DFT results

TiNbAs2 (P-3m1) by r2SCAN meta-GGA → shear modulus 72.9 GPa, Young's modulus 185 GPa, Poisson ratio 0.27, density 6.79 g/cm³, hydrostatic bulk modulus 133 GPa, universal anisotropy index 2.1
Li8GeO6 (P6_3cm) by r2SCAN meta-GGA → shear modulus 56.7 GPa, Young's modulus 138 GPa, Poisson ratio 0.22, density 2.69 g/cm³, hydrostatic bulk modulus 81.3 GPa, universal anisotropy index 0.05
CaY2Cu6 (P6/mmm) by r2SCAN meta-GGA → shear modulus 18.5 GPa, Young's modulus 51.4 GPa, Poisson ratio 0.39, density 5.97 g/cm³, hydrostatic bulk modulus 73.3 GPa, universal anisotropy index 0.37
Ba2RhPdBi4 (Amm2) by r2SCAN+rVV10 → shear modulus 21.9 GPa, Young's modulus 58.1 GPa, Poisson ratio 0.33, density 9.12 g/cm³, hydrostatic bulk modulus 56.0 GPa, universal anisotropy index 0.09
C7H14BiNO2S2 (P2_1) by r2SCAN+rVV10 → shear modulus 6.7 GPa, Young's modulus 17.2 GPa, Poisson ratio 0.29, density 2.55 g/cm³, hydrostatic bulk modulus 13.2 GPa, universal anisotropy index 0.90
Ni5ZnTe (P4/mmm) by r2SCAN meta-GGA → shear modulus 62.9 GPa, Young's modulus 167 GPa, Poisson ratio 0.33, density 8.91 g/cm³, hydrostatic bulk modulus 160 GPa, universal anisotropy index 1.3
Hf4MnIr2 (R-3m) by r2SCAN meta-GGA → shear modulus 71.9 GPa, Young's modulus 190 GPa, Poisson ratio 0.32, density 14.7 g/cm³, hydrostatic bulk modulus 177 GPa, universal anisotropy index 0.64
NaRh(CO3)2 (R-3) by r2SCAN meta-GGA → shear modulus 43.4 GPa, Young's modulus 110 GPa, Poisson ratio 0.26, density 3.96 g/cm³, hydrostatic bulk modulus 67.2 GPa, universal anisotropy index 2.2